Computed values

- KBBF (KBe2BO3F2) in R32: GGA-PBE (remark: without LO-TO splitting) maximum zone-center phonon frequency (no LO-TO splitting) 1273 1/cm